First-principles data

ωB97M-V//ωB97X-D3(BJ) predicts that the gas-phase dissociative electron attachment e⁻ + Mo(SiMe3)F5 → MoF5⁻ + SiMe3 (remark: not checked against measurements; the neutral has a lower form) has a thermochemical threshold at 0 K of -1.77 eV.
r²SCAN+rVV10 gives polar orthorhombic HfO$_2$ (space group Pca2_1) with 3.12% of the cations replaced by La and 3.12% by Ta (stress-free, one quasi-random Hf30LaTaO64 cell, uniform polarization reversal with oxygen crossing the cation planes, through Pbcm) a V‡ per cation site of 32.65 Å^3 and a calculated band-gap energy (at the transition state) of 4.24 eV.
r²SCAN+rVV10 predicts that the reaction SiH2Cl2(g) → SiHCl2* + H* (dissociative adsorption) at two neighbouring atoms of a step's edge (bare Si and bare Si) on otherwise hydrogen-terminated Si(001) 2x1 surface with non-rebonded SB-type steps (4.73 nm² cell) (remark: this method missed its lab check on barriers; a spin crossing wasn't calculated) has an energy barrier measured from the adsorbed state of 0.31 eV, an E$_{TS}$ relative to separated reactants of -0.05 eV, a reverse barrier of 2.34 eV and a max(E$_j$ − E$_i$) over all states i and later states j of the reaction path of 0.31 eV.
r²SCAN gives the arsenic–nitrogen complex (As$_{Si}$–N$_{i}$) in 4H-silicon carbide (P6$_3$mc) (4H polytype, charge 0, on the Si site with 4 C at 1.89 to 1.90 Å) a QTAIM charge of a single C atom 1.1 Å away from the defect centre of -1.18 e, a QTAIM charge of a single C atom 2.1 Å away from the defect centre of -2.22 e, a q$_{Bader}$(Si) for one atom 2.3 Å from the defect center (lower of 2 distinct values at this distance) of 2.74 e, a net Bader charge of one silicon atom located 2.3 Å from the center of the defect, for the higher-valued of 2 kinds of site there of 2.80 e, a QTAIM charge of a single Si atom 2.5 Å away from the defect centre of 2.81 e and a QTAIM charge of a single C atom 2.6 Å away from the defect centre of -2.26 e.